Calculated properties

1. amorphous InGaZnO_x (In/Ga/Zn molar ratio 4/2/3), O atom (bonded to 1 Ga and 2 Zn; 1.73 Å from the defect) at interstitial H (charge +1; as a hydroxyl; nearest metals Zn at 2.4 Å, Zn at 2.5 Å, Ga at 2.6 Å, In at 2.7 Å and In at 2.8 Å): HSE06 on r2SCAN geometries (remark: such values missed their lab check; a learned potential made the glass) quadrupole coupling C_Q of ¹⁷O 4.95 MHz
2. Rh(CH2CHCCH2) adsorbed on the Rh(211) surface: optB88-vdW//rev-vdW-DF2 (remark: the same calculation in rev-vdW-DF2 missed its lab check) formation energy (against Rh(s), CH4(g) and H2(g)) 3.09 eV
3. AlMe2Cl adsorbed on bare C54-TiSi2(001), molecularly adsorbed at 0.64 per nm²: r2SCAN+rVV10 (remark: the thin slab distorts; the surface is metastable, as it has a lower form; at best metastable, as a reacted form is lower in r2SCAN+rVV10) shortest bond from adsorbate Al to surface Ti 2.94 Å, shortest bond from adsorbate Cl to surface Ti 2.53 Å, shortest bond from adsorbate C to surface Ti 2.48 Å, shortest bond from adsorbate Al to surface Si 2.45 Å, shortest bond from adsorbate H to surface Ti 2.15 Å, largest change in Al-Cl bond length on adsorption 0.224 Å
4. HfO2 in Pca21, vacancy of O, in its lowest form at each charge: HSE06 (remark: not checked against measurements) relaxation volume (charge +2, Fermi level at the valence band top) 0.9 Å³, relaxation volume (charge +2, Fermi level at the conduction band bottom) 3.7 Å³, slope of the formation energy with tensile biaxial strain in the (001) plane (charge +2, Fermi level at the valence band top) -70 meV/%, slope of the formation energy with tensile strain under uniaxial stress along [100] (charge +2, Fermi level at the valence band top) -23 meV/%
5. NbN in No. 187, Al diffusion by exchange with a vacancy, replacing niobium, with a niobium-site vacancy as its partner: optB86b-vdW on r2SCAN geometries (remark: the same calculation in r2SCAN missed its lab check) activation energy of diffusion at a fixed vacancy concentration 2.26 eV
6. Cu in No. 225, (111) cleavage through a layer of substitutional Y on Cu sites, Y at the cleaved surface after relaxation, Y areal density 4.52 nm⁻², i.e. 1 per 4 in-plane primitive cells, uncharged cell, interlayer spacing 2.06 Å at the cut: r2SCAN Bader charge of Y 1.55 e, shortest Y-Cu distance 2.771 Å, height of Y above the outermost host atom 1.14 Å
7. Ru monomer on W(110) with a quarter of the first-layer atoms replaced by Au: PBEsol (remark: not checked against measurements; the adatom is metastable, as it's lower once it enters or rearranges the surface; the added element's arrangement is assumed) hopping diffusion barrier in the easiest direction 1.741 eV, barrier for exchange with a surface atom 0.899 eV
8. Al(C2H5)F2* on γ-TiAl(110) with Al termination: detailed balance with unit sticking on RPBE//rev-vdW-DF2 (remark: the same calculation in rev-vdW-DF2 missed its lab check on binding energies) log10 of the desorption rate constant in s⁻¹ (200 °C) 5.3, log10 of the desorption rate constant in s⁻¹ (300 °C) 7.5, log10 of the desorption rate constant in s⁻¹ (400 °C) 9.0
9. GaAs in F-43m, As on Ga's site at the extrinsic stacking fault on (111), charge 0: HSE06 on r2SCAN geometries (VASP) (remark: not checked against measurements) segregation energy (on the site nearest the fault plane, negative if bound) -0.111 eV, segregation energy (on the lowest site near the fault, negative if bound) -0.108 eV
10. zinc-blende SiGe, Y replacing Si, an ordered alloy, charge +1, atom: Y with 4 Ge at 2.70 to 2.86 Å and 4 Si at 3.41 to 3.42 Å, part of the defect: HSE06 ΔSCF on r2SCAN geometries (remark: such values missed their lab check, which had only other elements; one k-point can split like atoms by about 0.3 eV) core-level Y 3d binding-energy shift (relative to Y on Si's site at charge -1) 0.37 eV
11. the gas-phase dissociation P(NMe2)⁻ → P⁻ + NMe2: ωB97M-V//ωB97X-D3(BJ) (remark: not checked against measurements) dissociation energy at 0 K 2.79 eV
12. CH2NH2(ads) → CHNH2(ads) + H(ads) on the Co(0001) surface: optB88-vdW//rev-vdW-DF2 (remark: not checked against measurements) reaction energy (each species adsorbed separately) 0.04 eV
13. oxygen-deficient m-Hf0.5Zr0.5O2, S.G. P21/c, 1.56% of the oxygen sublattice vacant without charge compensation, εxx = εyy = +2% referred to the polar phase's (111) plane, this phase's own lowest-energy orientation, one SQS realization, Hf16Zr16O63: r2SCAN+rVV10 mean Bader charge of Hf 2.72 e, mean Bader charge of Zr 2.60 e, mean Bader charge of O -1.35 e
14. gaseous GeMe3(NHiPr): PBE0-D3(BJ) shortest Ge-C distance (centre to ligand) 1.947 Å, longest Ge-C distance (centre to ligand) 1.957 Å, Ge-N distance (centre to ligand) 1.841 Å, intrinsic atomic orbital charge on the central Ge 1.12 e, Bader charge on the central Ge 1.77 e
15. TiN in No. 225, Al impurity, chemical potentials bounded by the elemental phases or spontaneous vacancy formation, competing compounds not considered: PBEsol on r2SCAN geometries (remark: not checked against measurements) equilibrium activation energy of diffusion as an interstitial, from its most stable site (Ti-rich) 9.39 eV, equilibrium activation energy of diffusion as an interstitial, from its most stable site (N-rich) 11.93 eV
16. Mo3B2 in No. 127, after r2SCAN structural relaxation: r2SCAN + Boltzmann transport with a constant relaxation time (remark: this method missed its lab check on Hall coefficients for a constant mean free path) ordinary weak-field Hall coefficient at 295 K (negative if electron-like) (field along a) -1.36 ×10⁻¹⁰ m³/C, ordinary weak-field Hall coefficient at 295 K (negative if electron-like) (field along c) -2.22 ×10⁻¹⁰ m³/C, ordinary weak-field Hall coefficient at 295 K (negative if electron-like) (averaged over directions) -1.65 ×10⁻¹⁰ m³/C
17. unsupported 2-cation-layer Hf0.5Zr0.5O2 (010) slab cleaved from the antipolar Pbca phase, clean slab, Hf and Zr on alternating planes, indexed to a 10.0 × 5.2 × 5.1 Å bulk cell: r2SCAN+rVV10 (remark: not checked against measurements; the film left that phase as it relaxed, and what it became depends on the search) excess stress per face along the cell's 5.06 Å edge (positive if tensile) -1.55 N/m, excess stress per face perpendicular to the cell's 5.06 Å edge (positive if tensile) -3.51 N/m, magnitude of the shear excess stress per face along the cell's 5.06 Å edge 0.00 N/m
18. aqueous [B(H3SiO4)(OH)3]⁻, tetrahedral, singlet, ligand bound by 1 O, protonated at O ×3; ligand, in any protonation state: silicate: ωB97M-V/SMD//B3LYP-D4 with no outer waters HOMO energy -10.129 eV, LUMO energy (may be a diffuse state) 0.655 eV, continuum solvation energy -305.0 kJ/mol, dipole moment (about the center of mass) 3.79 D
19. diamond cubic Si in Fd-3m, Ge on Si's site next to interstitial Co, charge +1, spin 1, about C2v symmetry, nucleus: Si with 4 Si at 2.35 to 2.36 Å, 4.52 Å from the atom with the most spin, mean of 4 alike: HSE06 (remark: the isotropic part lacks core polarization) isotropic ²⁹Si hyperfine coupling a -3.74 MHz, axial ²⁹Si hyperfine coupling b (A∥ = a + 2b) -0.51 MHz
20. isolated neutral Si–Tl diatomic system, lowest electronic state found, head-on collision, vs. center-of-mass energy: scalar-relativistic r2SCAN (remark: not checked against measurements) distance of closest approach (at 300 eV) 0.831 Å, distance of closest approach (at 1000 eV) 0.587 Å, distance of closest approach (at 3000 eV) 0.409 Å
21. gas-phase reaction Ge(NMe2)3 → Ge(NMe2)2 + NMe2: a collision-limit estimate on PBE0-D3(BJ) (remark: not checked against measurements) log10 of an upper bound on the high-pressure rate constant in s⁻¹ (200 °C) 7.8, log10 of an upper bound on the high-pressure rate constant in s⁻¹ (300 °C) 9.8, log10 of an upper bound on the high-pressure rate constant in s⁻¹ (400 °C) 11.2
22. amorphous Si3N4 with 4.3 NH2 and 4.3 NH per 100 Å² of surface, tris(cyclopentadienyl)lanthanum adsorbed, 1.16 nm² supercell: optB88-vdW//r2SCAN+rVV10 (remark: not checked against measurements; one patch of a glass that a learned potential made; the slab has a lower form) molecular adsorption energy (negative if bound) -1.74 eV
23. Ta(110) substrate with a pseudomorphic Ni coating: rev-vdW-DF2 (remark: the same calculation in r2SCAN+rVV10 missed its lab check on wetting; the program warned about an electronic state) binding energy per atom of the first monolayer against free atoms (positive if bound) 5.23 eV
24. amorphous SiO2 with 4.1 OH per nm², reaction O-H* + HBpin → O-B(pin)* + H2 (HBpin = pinacolborane), 1.45 nm² cell: r2SCAN+rVV10 (remark: one patch of a glass that a learned potential made; the slab has a lower form) Bader charge of the reacting B atom at the transition state 2.33 e